LDA run on Ga2HfZn (P4/mmm) finished: elastic stiffness coefficient c13 = 79.25 GPa, elastic stiffness coefficient c33 = 241.4 GPa, elastic stiffness coefficient c44 = 72.06 GPa, ν_VRH = 0.254, polycrystalline longitudinal sound velocity = 4.687 km/s, transverse wave speed cT in a polycrystalline solid = 2.693 km/s
HSE06 run on CuLaPdZn (R3m) finished: elastic stiffness coefficient c13 = 46.71 GPa, elastic stiffness coefficient c33 = 106.5 GPa, elastic stiffness coefficient c44 = 21.66 GPa, ν_VRH = 0.329, polycrystalline longitudinal sound velocity = 3.819 km/s, transverse wave speed cT in a polycrystalline solid = 1.929 km/s
HSE06 run on Ba2F2OSe2Zn2 (I4/mmm) finished: elastic stiffness coefficient c13 = 43.44 GPa, elastic stiffness coefficient c33 = 75.28 GPa, elastic stiffness coefficient c44 = 29.08 GPa, ν_VRH = 0.308, polycrystalline longitudinal sound velocity = 4.209 km/s, transverse wave speed cT in a polycrystalline solid = 2.215 km/s
vdW-DF2 run on I2SSr2 (P-3m1) finished: elastic stiffness coefficient c13 = 9.42 GPa, elastic stiffness coefficient c33 = 24.45 GPa, elastic stiffness coefficient c44 = 5.55 GPa, ν_VRH = 0.283
GGA-PBEsol run on PVZr (P-62m) finished: elastic stiffness coefficient c13 = 120.5 GPa, elastic stiffness coefficient c33 = 288.1 GPa, elastic stiffness coefficient c44 = 141.3 GPa, maximum atom-resolved spin moment = 0.834 μ_B, ν_VRH = 0.245, polycrystalline longitudinal sound velocity = 7.176 km/s
SOGGA run on AgCuZr2 (P4/mmm) finished: elastic stiffness coefficient c13 = 105.7 GPa, elastic stiffness coefficient c33 = 185.2 GPa, elastic stiffness coefficient c44 = 70.99 GPa, ν_VRH = 0.335, polycrystalline longitudinal sound velocity = 4.657 km/s, transverse wave speed cT in a polycrystalline solid = 2.321 km/s
rVV10 run on VWSe2Te2 (P3m1) finished: elastic stiffness coefficient c13 = 13.03 GPa, elastic stiffness coefficient c33 = 51.62 GPa, elastic stiffness coefficient c44 = 10.48 GPa, maximum atom-resolved spin moment = 0.882 μ_B, ν_VRH = 0.260
HSE06 run on ordered Cs0.25K0.25Rb0.5MgP (I4mm) finished: elastic stiffness coefficient c13 = 14.01 GPa, elastic stiffness coefficient c33 = 25.75 GPa, elastic stiffness coefficient c44 = 14.06 GPa, ν_VRH = 0.196, polycrystalline longitudinal sound velocity = 4.166 km/s, transverse wave speed cT in a polycrystalline solid = 2.561 km/s
HSE06 run on BaCdAsH (P4/nmm) finished: elastic stiffness coefficient c13 = 25.19 GPa, elastic stiffness coefficient c33 = 41.22 GPa, elastic stiffness coefficient c44 = 28.22 GPa, ν_VRH = 0.233, polycrystalline longitudinal sound velocity = 3.515 km/s, transverse wave speed cT in a polycrystalline solid = 2.075 km/s
GGA-PBEsol run on InGaB2N4 (I-42m) finished: elastic stiffness coefficient c13 = 167.3 GPa, elastic stiffness coefficient c33 = 448.1 GPa, elastic stiffness coefficient c44 = 156.0 GPa, ν_VRH = 0.256, empirically estimated Vickers hardness = 21.02 GPa, polycrystalline longitudinal sound velocity = 8.439 km/s
AM05 run on Cs2N2Te (R-3m) finished: elastic stiffness coefficient c13 = 5.65 GPa, elastic stiffness coefficient c33 = 28.89 GPa, elastic stiffness coefficient c44 = 6.67 GPa, ν_VRH = 0.267, polycrystalline longitudinal sound velocity = 2.272 km/s, transverse wave speed cT in a polycrystalline solid = 1.282 km/s
LDA run on Bi2CsMg4Sb (P4/mmm) finished: elastic stiffness coefficient c13 = 13.37 GPa, elastic stiffness coefficient c33 = 34.91 GPa, elastic stiffness coefficient c44 = 12.91 GPa, ν_VRH = 0.237, polycrystalline longitudinal sound velocity = 3.017 km/s, transverse wave speed cT in a polycrystalline solid = 1.772 km/s
GGA-PBEsol run on AlCdPSe (R3m) finished: elastic stiffness coefficient c13 = 43.73 GPa, elastic stiffness coefficient c33 = 132.2 GPa, elastic stiffness coefficient c44 = 24.37 GPa, ν_VRH = 0.316, polycrystalline longitudinal sound velocity = 4.918 km/s, transverse wave speed cT in a polycrystalline solid = 2.550 km/s
GGA-PBEsol run on GaHfMoZr (P4mm) finished: elastic stiffness coefficient c13 = 101.6 GPa, elastic stiffness coefficient c33 = 191.4 GPa, elastic stiffness coefficient c44 = 55.81 GPa, intraband plasma frequency ωp (isotropic average) = 4.240 eV, intraband plasma energy for polarisation parallel to the basal plane = 4.596 eV, c-axis unscreened plasma energy = 3.417 eV
HSE12s run on MgPd2Pt (P4/mmm) finished: elastic stiffness coefficient c13 = 138.6 GPa, elastic stiffness coefficient c33 = 195.9 GPa, elastic stiffness coefficient c44 = 76.64 GPa, ν_VRH = 0.355, polycrystalline longitudinal sound velocity = 4.311 km/s, transverse wave speed cT in a polycrystalline solid = 2.041 km/s
vdW-DF3-opt1 run on CsNaSe (P-6m2) finished: elastic stiffness coefficient c13 = 7.44 GPa, elastic stiffness coefficient c33 = 27.61 GPa, elastic stiffness coefficient c44 = 7.96 GPa, ν_VRH = 0.279, polycrystalline longitudinal sound velocity = 2.927 km/s, transverse wave speed cT in a polycrystalline solid = 1.619 km/s
GGA-PBEsol run on ordered In0.25Al0.75Sb0.25As0.75 (P3m1) finished: elastic stiffness coefficient c13 = 32.17 GPa, elastic stiffness coefficient c33 = 128.8 GPa, elastic stiffness coefficient c44 = 24.92 GPa, ν_VRH = 0.284, empirically estimated Vickers hardness = 4.735 GPa, polycrystalline longitudinal sound velocity = 4.861 km/s
HSE06 run on AuCu2Zn (P4/mmm) finished: elastic stiffness coefficient c13 = 111.6 GPa, elastic stiffness coefficient c33 = 155.6 GPa, elastic stiffness coefficient c44 = 65.08 GPa, ν_VRH = 0.348, polycrystalline longitudinal sound velocity = 3.990 km/s, transverse wave speed cT in a polycrystalline solid = 1.925 km/s
GGA-PBEsol run on Cu2MgPt (P4/mmm) finished: elastic stiffness coefficient c13 = 123.9 GPa, elastic stiffness coefficient c33 = 207.4 GPa, elastic stiffness coefficient c44 = 99.24 GPa, intraband plasma frequency ωp (isotropic average) = 5.888 eV, intraband plasma energy for polarisation parallel to the basal plane = 6.299 eV, c-axis unscreened plasma energy = 4.966 eV
HISS run on Sc2SnSb (R-3m) finished: elastic stiffness coefficient c13 = 55.80 GPa, elastic stiffness coefficient c33 = 114.9 GPa, elastic stiffness coefficient c44 = 50.01 GPa, ν_VRH = 0.348, polycrystalline longitudinal sound velocity = 4.278 km/s, transverse wave speed cT in a polycrystalline solid = 2.067 km/s
GGA-PBEsol run on Ag3Rb3Sb2 (R-3m) finished: elastic stiffness coefficient c13 = 12.84 GPa, elastic stiffness coefficient c33 = 36.75 GPa, elastic stiffness coefficient c44 = 10.32 GPa
GGA-PBEsol run on ordered Cs0.5Rb0.5CdP (P-3m1) finished: elastic stiffness coefficient c13 = 10.16 GPa, elastic stiffness coefficient c33 = 40.05 GPa, elastic stiffness coefficient c44 = 13.82 GPa, ν_VRH = 0.239, polycrystalline longitudinal sound velocity = 3.602 km/s, transverse wave speed cT in a polycrystalline solid = 2.110 km/s
GGA-PBEsol run on HfIr2La (P4/mmm) finished: elastic stiffness coefficient c13 = 131.0 GPa, elastic stiffness coefficient c33 = 265.2 GPa, elastic stiffness coefficient c44 = 39.31 GPa, intraband plasma frequency ωp (isotropic average) = 5.045 eV, intraband plasma energy for polarisation parallel to the basal plane = 5.130 eV, c-axis unscreened plasma energy = 4.870 eV
GGA-PBEsol run on LiLa2AuO2Se2 (P-4m2) finished: elastic stiffness coefficient c13 = 52.33 GPa, elastic stiffness coefficient c33 = 88.46 GPa, elastic stiffness coefficient c44 = 27.76 GPa, ν_VRH = 0.302, polycrystalline longitudinal sound velocity = 4.011 km/s, transverse wave speed cT in a polycrystalline solid = 2.135 km/s
LDA run on AlSnTe3 (P-31m) finished: elastic stiffness coefficient c13 = 9.27 GPa, elastic stiffness coefficient c33 = 27.58 GPa, elastic stiffness coefficient c44 = 1.16 GPa, ν_VRH = 0.347
GGA-PBEsol run on NaAlS2 (R3m) finished: elastic stiffness coefficient c13 = 21.76 GPa, elastic stiffness coefficient c33 = 120.3 GPa, elastic stiffness coefficient c44 = 19.69 GPa, ν_VRH = 0.269, polycrystalline longitudinal sound velocity = 6.400 km/s, transverse wave speed cT in a polycrystalline solid = 3.598 km/s
GGA-PBEsol run on Sr2SnO3F2 (P4/nmm) finished: elastic stiffness coefficient c13 = 58.58 GPa, elastic stiffness coefficient c33 = 123.7 GPa, elastic stiffness coefficient c44 = 14.75 GPa, ν_VRH = 0.357, polycrystalline longitudinal sound velocity = 4.871 km/s, transverse wave speed cT in a polycrystalline solid = 2.295 km/s
GGA-PBEsol run on Cu2SbTi (P4/mmm) finished: elastic stiffness coefficient c13 = 89.90 GPa, elastic stiffness coefficient c33 = 196.7 GPa, elastic stiffness coefficient c44 = 67.82 GPa, intraband plasma frequency ωp (isotropic average) = 4.298 eV, intraband plasma energy for polarisation parallel to the basal plane = 4.614 eV, c-axis unscreened plasma energy = 3.582 eV
GGA-PBEsol run on RbRhTe2 (R-3m) finished: elastic stiffness coefficient c13 = 27.43 GPa, elastic stiffness coefficient c33 = 53.33 GPa, elastic stiffness coefficient c44 = 21.93 GPa, ν_VRH = 0.276, polycrystalline longitudinal sound velocity = 3.462 km/s, transverse wave speed cT in a polycrystalline solid = 1.925 km/s
GGA-PBEsol run on CaGa2SiN4 (I-42m) finished: elastic stiffness coefficient c13 = 140.6 GPa, elastic stiffness coefficient c33 = 133.0 GPa, elastic stiffness coefficient c44 = 124.3 GPa, ν_VRH = 0.301, polycrystalline longitudinal sound velocity = 7.217 km/s, transverse wave speed cT in a polycrystalline solid = 3.849 km/s
LDA run on InPd2Pt (P4/mmm) finished: elastic stiffness coefficient c13 = 188.1 GPa, elastic stiffness coefficient c33 = 254.5 GPa, elastic stiffness coefficient c44 = 94.18 GPa, ν_VRH = 0.366, polycrystalline longitudinal sound velocity = 4.534 km/s, transverse wave speed cT in a polycrystalline solid = 2.082 km/s
GGA-PBEsol run on CaLiRbSe2 (I-4m2) finished: elastic stiffness coefficient c13 = 8.42 GPa, elastic stiffness coefficient c33 = 27.56 GPa, elastic stiffness coefficient c44 = 1.04 GPa, ν_VRH = 0.363